Simulation summary

formula & space group & method & relative energy vs. the C2/m ordering with 50% heteroatomic pairs [meV per atom] \\
\hline
monoclinic Mg2ZnO3 & C2/m & rigid-ion Morse (force field) & -0.726 \\